Simulation summary

loss of one H atom from adsorbed BH2OH to the Mo(321) surface, leaving BHOH* and H* by harmonic transition-state theory on r²SCAN+rVV10//rev-vdW-DF2 (remark: the same calculation in rev-vdW-DF2 missed its lab check on barriers) -> log10 of the rate constant of the forward reaction in s⁻¹ at 200 °C 12.2, log10 of the rate constant of the forward reaction in s⁻¹ at 300 °C 12.4, log10 of the rate constant of the forward reaction in s⁻¹ at 400 °C 12.6, log10 of the reverse rate constant in s⁻¹ at 300 °C, per site at unit coverages 5.7, log10 of the reactive sticking coefficient at 300 °C 0.0
reaction Ru(C2H5)Cp(CO)2* + O* → Ru(cyclo[CCHCHCHCH])(C2H5)(CO)2* + OH* on Ru(0001) precovered with 5.0 O per nm², 1.59 nm² cell by harmonic transition-state theory on optB88-vdW//rev-vdW-DF2 (remark: the same calculation in rev-vdW-DF2 missed its lab check on clean surfaces' barriers; may be too fast, as any rise to the separated fragments isn't counted) -> log10(kf/s⁻¹) at 200 °C, per site at unit coverages 3.5, log10(kf/s⁻¹) at 300 °C, per site at unit coverages 5.0, log10(kf/s⁻¹) at 400 °C, per site at unit coverages 6.2
reaction CH2CH* → CH2* + CH* on Si/Ti-terminated C54-TiSi2(131) (axes a < b < c) by harmonic transition-state theory on r²SCAN+rVV10//rev-vdW-DF2 (remark: the same calculation in rev-vdW-DF2 missed its lab check on barriers) -> log10 of the rate constant of the forward reaction in s⁻¹ at 200 °C -0.5, log10 of the rate constant of the forward reaction in s⁻¹ at 300 °C 1.9, log10 of the rate constant of the forward reaction in s⁻¹ at 400 °C 3.6, log10 of the reverse rate constant in s⁻¹ at 300 °C, per site at unit coverages -0.8
the reaction CC(O)CHC(C)O* → CHC(C)O* + CCO* on Rh(211) precovered with 5.6 O per nm², 1.07 nm² cell by harmonic transition-state theory on RPBE//rev-vdW-DF2 (remark: the layer rearranges into a higher form than its reference, and a lower one may exist; the search may have missed a lower arrangement of the layer) -> log10 of the rate constant of the forward reaction in s⁻¹ at 200 °C 5.5, log10 of the rate constant of the forward reaction in s⁻¹ at 300 °C 6.9, log10 of the rate constant of the forward reaction in s⁻¹ at 400 °C 7.9, log10 of the reverse rate constant in s⁻¹ at 300 °C, per site at unit coverages 2.2